According to DFT-PBEsol, CdZn2S2Se (space group R3m, #160) has a calculated largest spacing between adjacent energy levels near the Fermi level of 0.676 eV and a calculated gap between the highest occupied and lowest unoccupied levels of 0.676 eV.
At the DFT (LDA) level, a neutral germanium-site vacancy (next to 2 Ge and 2 Si) in SiGe (space group R3, #146) (32-atom cell) shows a calculated gap between the highest occupied and lowest unoccupied levels of 0.000 eV.
According to DFT-PBEsol, antimony at the selenium position (site 2 of 4) in AgBSe2 (space group P1, #1) (1 in 16) has a total spin magnetic moment of the cell of 1 Bohr magnetons.
According to MEAM (force field), the Fe-Co compound Fe4Co (space group Fmmm, #69) has a V/N of 12 Å^3/atom.
According to DFT (LDA), a neutral B vacancy in AlBNP (space group R3m) (64-atom cell, from the pure elements) (remark: doubtful: it includes the strain energy of another functional's geometry) has a defect formation enthalpy ΔHf of 3.3 eV.
According to DD-RSH-CAM, As substituting for P in Sr2CaP2O8 (space group R-3m) (1 in 8) has a calculated largest spacing between adjacent energy levels near the Fermi level of 9.484 eV and a calculated gap between the highest occupied and lowest unoccupied levels of 9.484 eV.
According to DFT-PBEsol, a neutral rhodium-site vacancy in barium rhodium bismuth oxide Ba3Rh2BiO9 (space group P-3m1, #164) (30-atom cell, from the pure elements) (remark: doubtful) has a defect formation enthalpy ΔHf of 3.6 eV.
At the DFT-r2SCAN level, a (010)-oriented Pd2Ni3GeSi3 surface (space group Amm2, #38) (21.5 Å film) (remark: doubtful: it includes the strain energy of another functional's geometry) shows a surface energy γ of 1.6 J/m2.
According to PET-MAD-S 1.6 (machine-learned potential), the copper tin antimonide CuSnSb (space group F-43m, #216) has a wavenumber of the lowest-lying optical phonon at the Brillouin zone centre (negative if imaginary) of 90.59 1/cm.
At the DFT-HSE06 level, ScGeSbTe4 (space group Cm, #8) shows a calculated band-gap energy of 0.8 eV.
At the r2SCAN+D3(BJ) level, a 2D slab of Hf2VS4Se2 (space group C2/m, #12) (2 layers) shows an energy of cleavage of 0.4 J/m2.
At the HSEsol+SOC level, the yttrium lutetium scandium oxide Y2LuScO6 (space group P-6m2, #187) shows a conduction-band effective mass of 0.90 m_0.
At the HISS level, a (10-10) slab of Sr-Au-Ga compound Sr2Au3Ga6 (space group P-62m, #189) (6.8 Å film) (remark: doubtful: it includes the strain energy of another functional's geometry) shows a surface energy γ of 0.9 J/m2.
At the DFT (LDA) level, a sheet of Mo2Se3Te (space group Pm) (1 layer) (remark: doubtful) shows a workfunction of 5.4 eV.
At the HISS level, a (010)-oriented Cd3Se2Te surface (space group Imm2, #44) (13.2 Å film) shows a calculated direct band gap of 2.076 eV.
At the r2SCAN+rVV10+SOC level, a neutral vanadium-on-tantalum antisite defect (site 2 of 3) in vanadium tantalum carbide VTaC2 (space group P4mm, #99) (48-atom cell, from the pure elements) (remark: doubtful: it includes the strain energy of another functional's geometry) shows a defect formation enthalpy ΔHf of 0.3 eV.
According to HISS+SOC, the (110) surface of half-Heusler TiIrAs (space group F-43m) (4.2 Å film) has an electron affinity of 3.8 eV.
At the HISS level, a (11-20) slab of zirconium niobium nitride Zr3NbN4 (space group R-3m, #166) (6.4 Å film) shows a workfunction of 2.7 eV.
At the DFT-r2SCAN level, the In-Bi compound In4Bi3 (space group R-3, #148) shows a cell length a of 13.03 Å and a unit-cell edge length c of 8.673 Å.
According to r2SCAN+rVV10, a (10-11) slab of Ni-Zn-Ga compound Ni6Zn8Ga (space group R-3, #148) (11.1 Å film) has a surface energy γ of 1.8 J/m2.
According to DFT-PBEsol, a (100) slab of Pd-Ag compound PdAg5 (space group Cmmm, #65) (4.0 Å film) has a surface energy γ of 1.3 J/m2.
At the DFT-r2SCAN level, a neutral cobalt-on-lanthanum antisite defect in La-Co-Al-Sn compound La3CoAl3Sn2 (space group P31m, #157) (27-atom cell) (remark: doubtful) shows a maximum host-atom displacement of 0.225 Å.
At the DFT-r2SCAN level, a (110) slab of magnesium gold antimonide MgAuSb (space group F-43m, #216) (6.8 Å film) shows a surface energy γ of 0.7 J/m2.
At the DFT-r2SCAN level, a (100) slab of Rh-Pt compound Rh3Pt (space group I4/mmm, #139) (3.8 Å film) shows a calculated band-gap energy of 0.0 eV.